Mg2IrSi2(100) surface [P4/mbm, no. 127] (6.2 Å thick film) was studied in GGA-PBEsol, where its specific surface energy equals 1.57 J m⁻².